First-principles data

SrIn2S4 in R-3m / HSE06 / theoretical least direct gap 1.37 eV / density 3.77 g/cm³ / energy above competing phases 106 meV/atom
Li2CuAl in F-43m / PBE / formation energy -0.2 eV/atom
trigonal Li₂LaSb₂ in P-3m1, No. 164, treated as non-magnetic / r2SCAN / shear modulus 10 GPa / Young's modulus 28 GPa
ThCr2Si2-type KNi₂Se₂ / PBE / magnetic moment 0.0 μB/atom
cubic Ba₆Bi₂AsN in Fm-3m, No. 225 / HSE06 / theoretical band gap 0.8 eV
orthorhombic LiMnFeO₄ in Pmn2₁, No. 31 / r²SCAN+U / density 4.42 g/cm³
orthorhombic UIrGe in Pnma, No. 62 / the Hubbard-I limit (on PBEsol, with multiplets scaled as the lanthanides' are) / f ion's valence in the Hubbard-I limit 4 / energy to bring an electron from the filled bands into the f shell, in the Hubbard-I limit 0.5 eV
orthorhombic Gd₃O₃N in Cmcm, No. 63 / r2SCAN / largest atomic moment 6.86 μB / magnetisation 0.79 T / lead of parallel spins over the best other order -4 meV per magnetic atom
tetragonal YScCu₂Zn in P4₂/mnm, No. 136 / r2SCAN / largest atomic moment 0.05 μB / magnetisation 0.03 T / size of the spin polarisation at Fermi level 0.0 % / lead of parallel spins over the best other order 1 meV per magnetic atom
orthorhombic RuSb in Pnma, No. 62, compare: mixture / BEEF-vdW against the same mixture / energy in BEEF-vdW above the mixture of its competing phases 63 meV per atom
SrAcCo2O6 in I-4m2 / r2SCAN / largest atomic moment 2.66 μB / magnetisation 0.51 T / lead of parallel spins over the best other order 2 meV per magnetic atom
monoclinic LiTaOCl₄ in C2/c, No. 15 / HSE06 / theoretical band gap 4.2 eV
tetragonal Na₂HgSe₄ in I-42d, No. 122 / r2SCAN / formation energy -0.6 eV/atom
tetragonal Be₁₁C₄N₂ in P-4m2, No. 115 / r2SCAN / formation energy -0.5 eV/atom
HfNiBe in Pnma / r2SCAN / shear modulus 71.5 GPa / Young's modulus 186 GPa
tetragonal BaCuVSe₄ in I-4, No. 82 / r²SCAN+rVV10 / energy above competing phases -13 meV/atom
double perovskite barium manganese tungstate / PBEsol+DMFT at 600 K, paramagnetic / largest instantaneous local moment along one axis by DMFT 4.82 μB / paramagnet's largest lasting local moment along one axis by DMFT 4.8 μB / gap of the paramagnet by DMFT 2.5 eV
cubic MgCoSb in F-43m, No. 216 / r2SCAN / formation energy -0.1 eV/atom
LiBaTaO4 in I-4 / HSE06 / magnetic moment 0.0 μB/atom
tetragonal Li₂CeBeO₄ in I-42m, No. 121 / r2SCAN / density 4.95 g/cm³ / energy above competing phases 121 meV/atom / cohesive energy 5.55 eV/atom
rhombohedral La₂CCl₂ in R-3m, No. 166 / r²SCAN+rVV10 / volume 26 Å³/atom
orthorhombic TlTaSe₃ in Pnma, No. 62 / HSE06 / theoretical band gap 0.6 eV
cubic NaTl₂MoF₆ in Fm-3m, No. 225 / r²SCAN+U (remark: the magnetic order is undecided) / lead of parallel spins over the best other order 0.0 meV per magnetic atom
Bi4O5Se in Cmme / r²SCAN+rVV10 / magnetic moment 0.0 μB/atom
orthorhombic Cs₂RbTaS₄ in Pnma, No. 62 / HSE06 / theoretical band gap 4.0 eV
Sr4BiBr5 in Immm / r²SCAN+rVV10 / density 4.41 g/cm³ / energy above competing phases 45 meV/atom / cohesive energy 3.85 eV/atom
SrCu2O3 in Cmmm / r²SCAN linear response, mean field / mean-field Néel temperature by linear response 479 K
triclinic MgZr(PO₄)₂·4H₂O in P-1, No. 2 / DD-r²SCANH with spin-orbit coupling / theoretical band gap 8.8 eV
BiCuS2 in R-3m / r²SCAN+rVV10 / density 7.14 g/cm³ / energy above competing phases 122 meV/atom / cohesive energy 3.46 eV/atom [measured: BiCuS2 (emplectite, Pnma): density 6.393 g/cm³ (calculated from cell, X-ray)]
tetragonal Y₂RhTl₈ in P4/mmm, No. 123 / r2SCAN / shear modulus 21.1 GPa / Young's modulus 57 GPa
Chevrel MgMo₆Se₈ / r2SCAN / theoretical band gap 0.0 eV
tetragonal Na₅LaP₈O₂₄ in P422, No. 89 / r2SCAN / density 3.08 g/cm³ / energy above competing phases 13 meV/atom / cohesive energy 5.26 eV/atom